DFT results

When LiBaF3 (Pm-3m) is measured, the refractive index is 1.5 (at 589 nm). Calculations on inverse perovskite barium lithium fluoride with DFT-PBEsol yield a wavenumber of the lowest-lying optical phonon at the Brillouin zone centre (negative if imaginary) of 130.8 cm^-1, a one-third of the trace of the high-frequency dielectric tensor of 2.674, a n_avg (long-wavelength limit, mean over directions) of 1.635 and a double refraction (ne − no) of 0.000.
With SevenNet-l3i5 (machine-learned potential), we obtain for Y₂GaN₃ (space group P3m1) a wavenumber of the lowest-lying optical phonon at the Brillouin zone centre (negative if imaginary) of 47.81 cm^-1.
Calculations on MoSiC₂ (space group P3m1) (+2.4% biaxial strain in the (0001) plane) with DFT-PBE yield a wavenumber of the lowest-lying optical phonon at the Brillouin zone centre (negative if imaginary) of 163.3 cm^-1.
With MACE-MPA-0 (machine-learned potential), we obtain for Ti4FeIr2Ni (space group R-3m) a wavenumber of the lowest-lying optical phonon at the Brillouin zone centre (negative if imaginary) of 36.53 cm^-1.
With PET-MAD-S 1.6 (machine-learned potential), we obtain for HfTaV₄ (space group R3̄m) a wavenumber of the lowest-lying optical phonon at the Brillouin zone centre (negative if imaginary) of 76.44 cm^-1.
Calculations on YScAlN3 (space group Pm) with MACE-MPA-0 (machine-learned potential) yield a wavenumber of the lowest-lying optical phonon at the Brillouin zone centre (negative if imaginary) of 111.5 cm^-1.
Calculations on HgTi3 (space group Pm-3m) with DFT (LDA) yield a wavenumber of the lowest-lying optical phonon at the Brillouin zone centre (negative if imaginary) of 146.2 cm^-1.
With DFT-PBEsol, we obtain for AlBN₂ (space group P3m1) a wavenumber of the lowest-lying optical phonon at the Brillouin zone centre (negative if imaginary) of 301.7 cm^-1 and a one-third of the trace of the high-frequency dielectric tensor of 4.936.
With PBE+D3(BJ), we obtain for InGaS₂ (space group R3m) a wavenumber of the lowest-lying optical phonon at the Brillouin zone centre (negative if imaginary) of 56.79 cm^-1.
Calculations on Cd₄TeS₃ (space group P4̄3m) with DFT (r2SCAN) yield a wavenumber of the lowest-lying optical phonon at the Brillouin zone centre (negative if imaginary) of 46.22 cm^-1.
With DFT (r2SCAN), we obtain for magnesium germanium nitride (space group P3m1) a wavenumber of the lowest-lying optical phonon at the Brillouin zone centre (negative if imaginary) of 165.0 cm^-1.
Calculations on La₂FeAlO₆ (space group P4/mmm) with PET-OMat-S (machine-learned potential) yield a wavenumber of the lowest-lying optical phonon at the Brillouin zone centre (negative if imaginary) of -111.3 cm^-1.
With PET-OMat-S (machine-learned potential), we obtain for TiWCoAl (space group Pmmm) a wavenumber of the lowest-lying optical phonon at the Brillouin zone centre (negative if imaginary) of 91.35 cm^-1.
With PET-MAD-S 1.6 (machine-learned potential), we obtain for Li₃Al (space group I4/mmm) a wavenumber of the lowest-lying optical phonon at the Brillouin zone centre (negative if imaginary) of 228.0 cm^-1.
With DFT (r2SCAN), we obtain for KLuS2 (space group R-3m) (+3% biaxial strain in the (10-10) plane, other dimensions held) a wavenumber of the lowest-lying optical phonon at the Brillouin zone centre (negative if imaginary) of 82.81 cm^-1, a one-third of the trace of the high-frequency dielectric tensor of 4.396 and a n_avg (long-wavelength limit, mean over directions) of 2.097.
With DFT-PBEsol, we obtain for Na₂AuScF₆ (space group Fm3̄m) a wavenumber of the lowest-lying optical phonon at the Brillouin zone centre (negative if imaginary) of -131.2 cm^-1.